{"formula": "OH-terminated amorphous HfO₂ (6.7 OH nm⁻²)", "case": "reaction SiH3(nBu) → SiH2(nBu)* + H* (with one of the surface's OH pulled off it and onto the Si in the product's settled form, so that the unit has no bond to the surface; SiH3(nBu) = butylsilane), supercell area of 1.19 nm²", "xc": "optB88-vdW//r2SCAN+rVV10", "remark": "r2SCAN+rVV10 missed its lab check on barriers; one patch of a glass that a learned potential made", "activation energy from the adsorbed state [eV]": 1.10, "apparent activation energy relative to the separated reactants [eV]": 0.14}